Compound	Symmetry	Case	Functional	Result	measured
PdIn2Se4	R-3m, no. 166	-	r2SCAN+rVV10	theoretical density 5.91 g/cm³; decomposition energy ΔEd (compound minus competing phases) 67 meV per atom; atomisation energy per atom 3.46 eV atom⁻¹; density of states at the Fermi energy 0.28 per eV per atom	-
SrRu2S5	Pca2_1, no. 29	-	DFT (r2SCAN)	theoretical density 5.16 g/cm³; decomposition energy ΔEd (compound minus competing phases) 94 meV per atom; atomisation energy per atom 4.69 eV atom⁻¹	-
CuGa2Si2	Cmcm	-	DFT (r2SCAN)	theoretical density 4.77 g/cm³; atomisation energy per atom 3.77 eV atom⁻¹; density of states at the Fermi energy 0.239 per eV per atom	-
TaO2 (tantalum(IV) oxide)	Immm, no. 71	-	r2SCAN+rVV10	theoretical density 9.05 g/cm³; atomisation energy per atom 7.61 eV atom⁻¹	TaO2 (phase not stated): density 10 g/cm³ (tetragonal)
Sc2Co2NiCuIn2	P-4m2, no. 115	-	DFT (r2SCAN)	theoretical density 7.50 g/cm³; decomposition energy ΔEd (compound minus competing phases) 48 meV per atom; atomisation energy per atom 4.18 eV atom⁻¹; density of states at the Fermi energy 0.40 per eV per atom	-
NbBO4	I4_1/a, no. 88	-	DFT (r2SCAN)	theoretical density 5.68 g/cm³; atomisation energy per atom 6.60 eV atom⁻¹	NbBO4 (zircon type, I41/amd): density 5.27 g/cm³ (X-ray density)
In7Si2	C2/m, no. 12	-	DFT (r2SCAN)	theoretical density 6.15 g/cm³; atomisation energy per atom 2.88 eV atom⁻¹; density of states at the Fermi energy 0.30 per eV per atom	-
AgTa2Se4	P6_3/mmc, no. 194	spin polarization neglected	r2SCAN+rVV10	theoretical density 8.34 g/cm³; atomisation energy per atom 5.13 eV atom⁻¹; density of states at the Fermi energy 0.389 per eV per atom	-
LaNiCu2	Pmma	-	r2SCAN+rVV10	theoretical density 8.01 g/cm³; decomposition energy ΔEd (compound minus competing phases) 18 meV per atom; atomisation energy per atom 4.53 eV atom⁻¹; density of states at the Fermi energy 0.60 per eV per atom	-
CrAu5	P-3m1, no. 164	-	DFT (r2SCAN)	theoretical density 16.64 g/cm³; atomisation energy per atom 3.47 eV atom⁻¹; density of states at the Fermi energy 0.272 per eV per atom	-
YAu3O6	P-1, no. 2	-	DFT (r2SCAN)	theoretical density 9.55 g/cm³; atomisation energy per atom 4.26 eV atom⁻¹	-
ZrNb3Mn6Si2	P3m1, no. 156	-	DFT (r2SCAN)	theoretical density 7.30 g/cm³; decomposition energy ΔEd (compound minus competing phases) 44 meV per atom; atomisation energy per atom 4.80 eV atom⁻¹; density of states at the Fermi energy 0.59 per eV per atom	-
Ni2FeSbO6	Pna2_1, no. 33	-	r2SCAN+U	theoretical density 5.92 g/cm³; decomposition energy ΔEd (compound minus competing phases) 52 meV per atom	-
Ti2FeRh4AlB2	P4/mbm	-	DFT (r2SCAN)	theoretical density 8.47 g/cm³; atomisation energy per atom 6.01 eV atom⁻¹; density of states at the Fermi energy 0.276 per eV per atom	-
ZrIrS4	Pm	-	r2SCAN+rVV10	theoretical density 5.86 g/cm³; atomisation energy per atom 5.32 eV atom⁻¹; density of states at the Fermi energy 0.602 per eV per atom	-
BiZn2Mn2GaTe4	Imm2, no. 44	-	r2SCAN+rVV10	theoretical density 5.71 g/cm³; decomposition energy ΔEd (compound minus competing phases) 59 meV per atom; atomisation energy per atom 2.98 eV atom⁻¹	-
ZnAl2SiO6	Aem2, no. 39	-	DFT (r2SCAN)	theoretical density 4.29 g/cm³; decomposition energy ΔEd (compound minus competing phases) 32 meV per atom; atomisation energy per atom 5.94 eV atom⁻¹	-
IrIn2	Fddd	-	DFT (r2SCAN)	theoretical density 11.69 g/cm³; decomposition energy ΔEd (compound minus competing phases) 29 meV per atom; atomisation energy per atom 4.23 eV atom⁻¹; density of states at the Fermi energy 0.49 per eV per atom	-
B26P3	P-1, no. 2	-	DFT (r2SCAN)	theoretical density 2.57 g/cm³; decomposition energy ΔEd (compound minus competing phases) 28 meV per atom; atomisation energy per atom 6.11 eV atom⁻¹	-
NbNi2Pd9	P-3m1	-	DFT (r2SCAN)	theoretical density 11.10 g/cm³; decomposition energy ΔEd (compound minus competing phases) 85 meV per atom; atomisation energy per atom 4.53 eV atom⁻¹; density of states at the Fermi energy 0.83 per eV per atom	-
K6PbMgSc4S12	P2/m, no. 10	-	hybrid DFT (HSE06)	theoretical density 3.04 g/cm³; decomposition energy ΔEd (compound minus competing phases) 53 meV per atom	-
HfCr9	P4/mmm, no. 123	-	r2SCAN+rVV10	theoretical density 7.83 g/cm³; decomposition energy ΔEd (compound minus competing phases) 60 meV per atom; atomisation energy per atom 3.98 eV atom⁻¹; density of states at the Fermi energy 0.21 per eV per atom	-
NiPd5P	P4/mmm, no. 123	-	DFT (r2SCAN)	theoretical density 10.12 g/cm³; decomposition energy ΔEd (compound minus competing phases) 44 meV per atom; atomisation energy per atom 4.35 eV atom⁻¹; density of states at the Fermi energy 0.37 per eV per atom	-
Y2NiSiO6	I4_1/acd, no. 142	-	r2SCAN+U	theoretical density 5.03 g/cm³; decomposition energy ΔEd (compound minus competing phases) 84 meV per atom	-